DFT results

At the HSE06 level, orthorhombic ZnSiAs2 (space group Pna21) shows an energy of formation of -0.3 eV/atom. In experiments on ZnSiAs2 (I-42d), the formation enthalpy is -92.9 kJ/mol, or -0.241 eV/atom.